Compound & System & Theory & Remark & Result \\
\hline
amorphous In-Ga-Zn oxide (In:Ga:Zn = 1:1:2) & O atom (bonded to 1 Ga and 2 Zn; 3.35 Å from the defect) at interstitial H (charge -1; as a hydroxyl; nearest metals Ga at 2.3 Å, Ga at 2.4 Å, In at 2.8 Å, In at 2.8 Å and Zn at 2.9 Å) & LAK on r²SCAN geometries & such values missed their lab check; a learned potential made the glass; it may ionize in a larger cell; metals trap two of the electrons, and in HSE06 such forms are almost never as stable as charge +1; includes a lasting rearrangement of the glass & quadrupole coupling C_Q of ¹⁷O 4.23 MHz \\
vapor-phase ligand metathesis of NbH$_{2}$Cl$_{3}$ with SiH$_{4}$ giving NbH$_{3}$Cl$_{2}$ and SiH$_{3}$Cl & - & ωB97X-D3(BJ) & - & reaction entropy at 298 K and 1 bar 6.5 J/(mol K); zero-point contribution to the reaction enthalpy 1.8 kJ/mol \\
Ni on the Cu sublattice at the Σ5 (310)[001] symmetric tilt GB of θ-phase CuAl$_{2}$ & substitutional for Cu in the GB plane, 0.91 nm² per solute & r²SCAN & not checked against measurements & segregation energy from a substitutional site in bulk CuAl2 (negative if bound) -0.01 eV \\
m-HfO$_{2}$ & Be incorporated on the Hf sublattice (Be$_{\mathrm{Hf}}$), charge -1, spin 1/2, about C1 symmetry, nucleus: Hf with 7 O at 2.02 to 2.25 Å, 4.23 Å from the atom with the most spin & PBEsol on HSE06 geometries & this charge is never the stable one & net spin on the atom (in its Voronoi cell) 0.009 electrons \\
amorphous In-Ga-Zn-O (In:Ga:Zn = 2:3:1) & O atom (bonded to 1 In and 2 Ga; 3.37 Å from the defect) at interstitial H (charge -1; as H on metal; nearest metals Ga at 1.9 Å, In at 1.9 Å, Ga at 3.0 Å, Ga at 3.2 Å and Ga at 3.3 Å) & LAK on r²SCAN geometries & such values missed their lab check; a learned potential made the glass; usually not the lowest form at this charge & quadrupole coupling C_Q of ¹⁷O 5.03 MHz \\
surface reaction C$_{2}$H$_{2}$(a) → 2 CH(a) on Si-terminated Mo$_{3}$Si (110) precovered with 11.8 N per square nanometre & A = 1.35 nm² & optB88-vdW//rev-vdW-DF2 & not checked against measurements; the surface itself rearranges; the layer rearranges into a higher form than its reference, and a lower one may exist; the layer has a lower arrangement that the search missed; may include a further rebuilding of the surface & reaction energy (each species adsorbed separately) -0.46 eV \\
Ge-doped polar orthorhombic Hf$_{0.75}$Zr$_{0.25}$O$_{2}$ (Pca2₁) with Ge on 3.12% of cation sites & fully relaxed at zero stress, one Hf$_{23}$Zr$_{8}$GeO$_{64}$ special quasirandom structure, uniform switching path that exchanges the polar and spacer layers & GGA-PBEsol & the same calculation in r2SCAN+rVV10 missed its lab check; another path to the same state is lower; real films switch at far lower fields & intrinsic coercive field from the path's steepest slope (forward) 13.9 MV/cm; intrinsic coercive field from the path's steepest slope (backward) 14.1 MV/cm \\
dissociation of adsorbed Ir(cod) into adsorbed Ir and adsorbed cod on iridium(100) & cod: 1,5-cyclooctadiene & RPBE//rev-vdW-DF2 & a much lower path may exist; no saddle was found on the path & energy of the proposed path's top above the adsorbed reactant 1.71 eV \\